Simulation summary

Task: estimate the r2SCAN molecular dynamics result for the recoil ejection of HCl from the surface of α-quartz SiO2(0001) with 9.7 geminal silanols per nm², then modified (added HCl: 0.7 per nm²) (kick along the outward normal to the group HCl as a whole, which has no covalent bonds to the surface and whose Cl is outermost, 1.44 nm² cell at 0 K, one trajectory after a recoil of 0.4004 eV).
Answer: HCl height at 37.3 fs relative to its initial position 0.510 Å, HCl height at 83.8 fs relative to its initial position 1 Å and HCl height at 157.3 fs relative to its initial position 1.5 Å